Calculated properties

CuIr2O6 (space group P42/mnm)
functional: r2SCAN+U+rVV10
V/N: 10.3 Å³ per atom

TiTa2VCr5 (space group R-3m)
functional: DFT (r2SCAN)
V/N: 13.7 Å³ per atom

Y2Ge (space group Amm2, no. 38)
functional: DFT (r2SCAN)
V/N: 26.7 Å³ per atom

4H-aluminium nitride
functional: DFT (r2SCAN)
V/N: 10.4 Å³ per atom

SiTeI2 (space group Pna21, no. 33)
functional: DFT (r2SCAN)
V/N: 43.0 Å³ per atom

ZnGa(CN2)N (space group P-421m, no. 113)
functional: r2SCAN+rVV10
V/N: 12.1 Å³ per atom

PtSc2S4 (space group P-1, no. 2)
functional: r2SCAN+rVV10
V/N: 20.3 Å³ per atom

Y2Mg4C3Se (space group P-3m1, no. 164)
functional: DFT (r2SCAN)
V/N: 16.0 Å³ per atom

WRh3As5 (space group Pnma, no. 62)
functional: r2SCAN+rVV10
V/N: 16.4 Å³ per atom

In2Ge2Te5 (space group Imm2, no. 44)
functional: r2SCAN+rVV10
V/N: 32.5 Å³ per atom

Cu2Co2O3 (space group Amm2)
functional: r2SCAN+U
V/N: 12.4 Å³ per atom

Sc3InSe4 (space group R-3m)
functional: r2SCAN+rVV10
V/N: 22.5 Å³ per atom

Nb3P4 (space group P63/mmc, no. 194)
functional: r2SCAN+rVV10
V/N: 16.5 Å³ per atom

NaMoRe2O6 (space group P-1, no. 2)
functional: DFT (r2SCAN)
V/N: 12.8 Å³ per atom

MoPdAg2 (space group P-1, no. 2)
functional: DFT (r2SCAN)
V/N: 16.1 Å³ per atom

rock-salt HfC (space group Fm-3m)
functional: DFT (r2SCAN)
V/N: 12.5 Å³ per atom

YBe[BO3(OH)](OH) (space group P21/c, no. 14)
functional: r2SCAN+rVV10
V/N: 8.2 Å³ per atom

NaPdZn (space group P4122, no. 91)
functional: DFT (r2SCAN)
V/N: 17.4 Å³ per atom

Ba2Nb2O5 (space group Cmcm, no. 63)
functional: DFT (r2SCAN)
V/N: 15.1 Å³ per atom

Cs3RbCdCr3Br12 (space group R-3)
functional: r2SCAN+rVV10
V/N: 30.3 Å³ per atom

BeZnGe2As4 (space group I-42m, no. 121)
functional: DFT (r2SCAN)
V/N: 21.1 Å³ per atom

Ru2CuSn (space group Pm, no. 6)
functional: DFT (r2SCAN)
V/N: 14.7 Å³ per atom

Y2BeAl2O7 (space group P-421m, no. 113)
functional: DFT (r2SCAN)
V/N: 11.5 Å³ per atom

RhNb2O7 (space group Pnna, no. 52)
functional: r2SCAN+rVV10
V/N: 11.4 Å³ per atom